DFT results

the second transition state in the aqueous cleavage of the Hf-O bond of Hf(OH)3-OHf(OH)3 (a cluster model of HfO2) by NH3 (3 further explicit waters, etchant at 1 mol/L, a path on which the metal first binds the new group; at this point: Hf-O breaks) was studied in B3LYP-D4/C-PCM, where its Hf-O distance (bond to the leaving group) equals 3.179 Å and its magnitude of the imaginary frequency equals 85 cm-1. Within ωB97X-D3(BJ), gaseous HfOF (name: fluorooxohafnium) is found to have a Hf-O distance of 1.742 Å, a Hf-F distance of 1.920 Å and a F-Hf-O angle of 111 degrees. aqueous Hf(OH)3-OY(OH)2(H2O) (before any attack on the bond shown by the dash) was studied in B3LYP-D4/C-PCM, where its Hf-O distance (bond to the leaving group) equals 1.913 Å. the gas-phase reaction Hf(CH3O)3Cp + cyclo[OSiH2OSiH2OSiH2] → Hf(OSiH2OSiH2OSiH2OCH3)(CH3O)2Cp (second reactant: a molecular model of a siloxane ring of three Si; surface modeled: silica) was studied in ωB97X-D3(BJ), where its Hf-O distance (reacting bond in the first reactant) equals 1.94 Å, its Hf-O Mayer bond order (reacting bond in the first reactant) equals 1.02, its Hirshfeld charge on the Hf in the first reactant equals 0.73 e, its Si-O distance (reacting bond in the second reactant) equals 1.64 Å, its Si-O Mayer bond order (reacting bond in the second reactant) equals 1.11 and its Hirshfeld charge on the Si at the reaction site in the second reactant equals 0.51 e. the first intermediate in the aqueous cleavage of the Hf-O bond of HfF3-OSi(OH)3 (a cluster model of a silicate of Hf) by HF (3 further explicit waters, etchant at 1 mol/L, a path on which the metal first binds the new group; at this point: with the bond whole and a new group other than water on the metal) was studied in B3LYP-D4/C-PCM, where its Hf-O distance (bond to the leaving group) equals 2.056 Å. the gas-phase reaction HfCl4 + B(OH)(OSiH3)2 → Hf(OB(OSiH3)2)Cl3 + HCl (second reactant: a molecular model of boron's hydroxyl; surface modeled: silica) was studied in ωB97X-D3(BJ), where its Hf-O distance (new bond in the first product) equals 1.91 Å, its Hf-O Mayer bond order (new bond in the first product) equals 1.10, its Hirshfeld charge on the Hf in the first product equals 0.72 e, its H-Cl distance (new bond in the second product) equals 1.28 Å and its H-Cl Mayer bond order (new bond in the second product) equals 0.99. Within B3LYP-D4/C-PCM, the first intermediate in the aqueous cleavage of the Hf-O bond of Hf(OH)3-OHf(OH)3 (a cluster model of HfO2) by two HF (3 further explicit waters, etchant at 1 mol/L, its parts already together, a path on which the metal first binds the new group; at this point: with the bond whole and a new group other than water on the metal) is found to have a Hf-O distance (bond to the leaving group) of 2.201 Å, a Hf-F distance (new bond) of 2.025 Å and an angle between the new bond and the bond to the leaving group of 84 degrees. Within B3LYP-D4/C-PCM, the second transition state in the aqueous cleavage of the Hf-O bond of HfF3-OSi(OH)3 (a cluster model of a silicate of Hf) by F⁻ (3 further explicit waters, etchant at 1 mol/L, a path on which the metal first binds the new group; at this point: 2 H transfers) is found to have a Hf-O distance (bond to the leaving group) of 2.224 Å and a magnitude of the imaginary frequency of 599 cm-1.